Computed values

Q: What does r²SCAN+rVV10 shifted to the HSE06 gap give for At4 Cd1 Hg1 [P-4m2]?
A: The static index of refraction (electronic only) is 2.47, the high-frequency dielectric constant is 6.12, the index of refraction at 589 nm is 2.81, the birefringence in the long-wavelength limit is 0.048, the birefringence at 589 nm is 0.188 and the direct absorption onset at α = 1 μm⁻¹ is 1.52 eV.

Task: estimate the r²SCAN shifted to the HSE06 gap result for Er1 F7 Pt1 [P2_1/c].
Answer: static index of refraction (electronic only) 1.63, high-frequency dielectric constant 2.65, index of refraction at 589 nm 1.65, birefringence in the long-wavelength limit 0.011, birefringence at 589 nm 0.012 and V-number 48

Q: What does r²SCAN+rVV10 shifted to the HSE06 gap give for RbCeHgTe3 [Cmcm]?
A: The static index of refraction (electronic only) is 2.55, the high-frequency dielectric constant is 6.50, the index of refraction at 589 nm is 2.80, the birefringence in the long-wavelength limit is 0.155, the birefringence at 589 nm is 0.212 and the direct absorption onset at α = 1 μm⁻¹ is 2.50 eV.

Task: estimate the r²SCAN+rVV10 shifted to the HSE06 gap result for C7H17EuO11 [P-1].
Answer: static index of refraction (electronic only) 1.58, high-frequency dielectric constant 2.50, index of refraction at 589 nm 1.61, birefringence in the long-wavelength limit 0.121, birefringence at 589 nm 0.140 and V-number 22